Simulation summary

Calculations on the (010) surface plane of AuCu₄ (Immm) (7.1 Å film) with PBEsol yield a surface energy of 1.65 J/m2. As measured, Cu0.8Au0.2 (alloy) has a mean surface energy of 1.16 J/m² (1123 K).
Calculations on a neutral Sc antisite on the Rh site in Sc₅Rh₂Au (Fmmm) (32-atom cell) with r2SCAN yield a density of states within about 0.4 eV of the Fermi level of 0.983 states/eV per atom.
With LDA, we obtain for GeSiS3 (P21/c) a mean electron mass of 0.55 m_e.
With r²SCAN-L, we obtain for Hf₄PtAu₇Al₄ (Imm2) (close pair) (remark: doubtful: it includes the strain energy of another functional's geometry) an interaction energy of the pair (negative for attraction) of 0.143 eV.